Calculated properties

r2SCAN run on Ta5VRe4 in P4/mmm finished: volume = 16.1 Å³ per atom
HSE06 run on WTl4O5 in I4 finished: theoretical least direct gap = 2.92 eV
r2SCAN+D4 run on SbTeI in C2/m, (20-1) surface finished: surface energy = 0.12 J/m²
r2SCAN+D4, from the Fermi surface run on cuprous telluride in P-3m1 finished: mean plasma frequency = 6.30 eV
TASK run on 1T-platinum(IV) sulfide finished: theoretical band gap = 1.04 eV [experiment: band gap 0.95 eV (layer-type structure)]
r2SCAN with the gap of HSE06, with independent particles run on AlIr2ReY4CaH24 in R3m finished: film's extinction coefficient k at 193 nm = 1.31, film's refractive index n at 193 nm = 2.46
an independent-particle absorption spectrum (r2SCAN, shifted to HSE06's gap) run on Au3Pt9Zr9Y3Sb16 in P1 finished: theoretical height of the onset of absorption above the band gap = 0.33 eV, birefringence at 589 nm = 0.262, refractive index at 589 nm = 5.23
Boltzmann equation in r2SCAN+rVV10 run on ZnIn2GeN4 in Pmn21, temperature: 300, grain: 20 finished: mean lattice thermal conductivity at 300 K by the Boltzmann equation in r2SCAN = 34.75 W/(m K), lattice thermal conductivity in its worst direction at 300 K by the Boltzmann equation in r2SCAN = 33.08 W/(m K), ratio of the best direction's lattice thermal conductivity to the worst's at 300 K by the Boltzmann equation in r2SCAN = 1.15, mean width of the phonons, as a share of their frequency, at 300 K by the Boltzmann equation in r2SCAN = 0.65 %, share of the lattice thermal conductivity that is tunnelling between modes at 300 K by the Boltzmann equation in r2SCAN = 0.37 %, mean lattice thermal conductivity in r2SCAN with dispersion forces at 300 K in grains of 20 nm = 5.3 W/(m K)
r2SCAN run on Sn4Tl3CsS6 in P21 finished: formation energy = -0.60 eV per atom
r2SCAN run on Ga2Bi7O11 in Cc finished: least plasma energy over polarisations = 0.04 eV, ratio of the second-greatest to the greatest of the three principal plasma energies = 0.99, share of sunlight that a flat surface absorbs = 72 %, transmittance of daylight through a film 200 nm thick = 4 %, plasmonic quality −ε1/ε2 at 555 nm = 0.00, reflectance at 555 nm = 24 %
r2SCAN run on Bi2O9Se2 in C2/m finished: density = 5.61 g/cm³, cohesive energy = 3.67 eV/atom
HSE06 run on CsOF8P in P21/c finished: theoretical band gap = 6.27 eV
r2SCAN run on Ni2CoFe in I4/mmm, (110)-oriented surface finished: surface energy = 2.65 J/m²
Boltzmann equation in r2SCAN+U run on LaTiB2O6 in P21/m, temperature: 300 (remark: without scattering by spins) finished: mean lattice thermal conductivity at 300 K by the Boltzmann equation in r2SCAN+U = 3.52 W/(m K), lattice thermal conductivity in its worst direction at 300 K by the Boltzmann equation in r2SCAN+U = 3.33 W/(m K), ratio of the best direction's lattice thermal conductivity to the worst's at 300 K by the Boltzmann equation in r2SCAN+U = 1.14
a device simulation on DFT inputs run on IrRhSe3 in R-3, wavelength: 980, thickness: 1500, diameter: 20, bias: 2, gap: HSE06, bands: hse06, electron mobility: 90, hole mobility: 480 (remark: with an input set by hand) finished: mobility of electrons in the photodiode = 90.0 cm²/(V s), mobility of holes in the photodiode = 480.0 cm²/(V s)
r2SCAN run on Al3Ga7Sr4Ge13 in P-43n finished: volume = 22.5 Å³ per atom
r2SCAN run on ZnMg2As2 in I41/acd finished: volume = 22.4 Å³ per atom
r2SCAN run on Zn3Hg4Se2S5 in C2 finished: shear modulus = 21 GPa, Young's modulus = 57 GPa
r2SCAN run on Nb3SrO8 in Amm2 finished: contrast of the reflectance between polarisations at 633 nm = 10 points, mean ε2 of the transitions between bands from 800 to 2500 nm = 2.5, mean absorption of a small sphere in water from 700 to 1350 nm = 21.2 μm² per μm³, mean absorption of a small sphere in water from 400 to 700 nm = 1.8 μm² per μm³
r2SCAN run on Sn2Cu3Si3P6 in I-43m, (110)-oriented surface finished: work function = 4.78 eV
Meep, on r2SCAN+U with the gap of HSE06 run on V2NbO6 in Pc finished: wire-grid extinction ratio at 193 nm = 35.7 dB, wire-grid transmittance at 193 nm = 26 %
r2SCAN+rVV10 run on WBSe3 in P-3m1 finished: formation energy = -0.46 eV per atom
Eliashberg theory (on r2SCAN's linear response, with PBEsol's spin-orbit correction) run on NaCl-type indium monotelluride, spin-orbit: if heavy finished: coherence length without defects in r2SCAN, with any correction for spin-orbit coupling = 243 nm, spread of the superconducting gap over the Fermi surface in r2SCAN, with any correction for spin-orbit coupling = 28 %, product of λ and the phonons' mean square energy in r2SCAN, with any correction for spin-orbit coupling = 70 meV²
r2SCAN+U run on BeMnB2O6 in R-3 finished: theoretical band gap = 2.13 eV